{"formula": "germanium vacancy close to the interface between SiO2 and Si0.75Ge0.25(110) strained to the Si lattice constant", "case": "4.8 Å into the Si0.75Ge0.25 from interface 1, at a site bonded to 1 Ge + 3 Si", "xc": "HSE06 hybrid DFT", "remark": "one site in one model; a nearby site is lower; a lower state of another sort isn't counted; the carrier is trapped on other atoms nearby; this method missed its lab check", "U_eff (q = 0) [eV]": 0.84, "U_eff (q = -1) [eV]": 0.08}
{"formula": "oxygen interstitial (O_i) in the vicinity of the bixbyite In2O3(001)–amorphous Al2O3 interface", "case": "0.4 Å into the amorphous Al2O3 from interface 2, bonded to 2 Al + 1 In at charge +2, bonded to 4 Al at charge -2", "xc": "TASK", "remark": "one site in one model; the defect moves or rebonds away from this site; its depth differs with its charge; the same calculation in HSE06 missed its lab check", "U_eff (q = 0) [eV]": 1.55, "U_eff (q = -1) [eV]": -0.05}
{"formula": "interstitially incorporated O2 molecule in amorphous indium-gallium oxide (In:Ga molar ratio of 1:5)", "case": "at a site beside a void where it rests at charge 0 as a triplet O2 molecule, with O bonded to no metal, and O bonded to no metal", "xc": "HSE06 (relaxed in HSE06)", "remark": "a learned potential made the glass; not checked against measurements, and a related check on crystals missed; one site in one model", "correlation energy U [eV]": 0.67}
{"formula": "interstitial O near the interface of Al2O3 on cation-terminated In0.5Ga0.5As(001)", "case": "0.7 Å into the In0.5Ga0.5As from interface 2, the lower cation-terminated (001) face of In0.5Ga0.5As against Al2O3, bonded to 1 Al + 1 Ga + 1 In at charge 0, bonded to 1 Al + 1 Ga at charge -2", "xc": "HSE06 hybrid DFT", "remark": "one site in one model; the defect moves or rebonds away from this site; not converged with the cell's size; this method missed its lab check", "U_eff (q = -1) [eV]": -1.01}
{"formula": "interstitial hydrogen near the interface between Si3N4 and Si(001)", "case": "0.4 Å into the amorphous Si3N4 from interface 1, bonded to 1 N at charge +1, bonded to 1 Si at charge -1", "xc": "HISS", "remark": "one site in one model; its rebonding leaves an atom further out short of a bond; its depth differs with its charge; the same calculation in HSE06 missed its lab check", "U_eff (q = 0) [eV]": -1.26}
{"formula": "N_O defect in a-Ga-Zn-O (Ga/Zn = 1/1)", "case": "at an O site originally bonded to Ga at 1.86 Å, Ga at 1.87 Å, Zn at 1.93 Å", "xc": "HSE06 (relaxed in HSE06)", "remark": "a learned potential made the glass; not checked against measurements, and a related check on crystals missed; one site in one model", "correlation energy U [eV]": 0.78}
{"formula": "O2_i molecule in a-In-Ga-Zn-O at an In:Ga:Zn atomic ratio of 1:4:1", "case": "mean over sites beside voids", "xc": "DD-PBE0", "remark": "a learned potential made the glass; not checked against measurements, and a related check on crystals missed", "correlation energy U [eV]": 0.15}
{"formula": "O2 interstitial in amorphous InGaZnO4 with a low mass density of 4.75 g cm⁻³", "case": "at a site beside a void where it rests at charge 0 as a triplet O2 molecule, with O bonded to Zn at 2.42 Å, and O bonded to no metal", "xc": "HSE06 hybrid DFT", "remark": "a learned potential made the glass; not checked against measurements, and a related check on crystals missed; one site in one model", "correlation energy U [eV]": 0.16}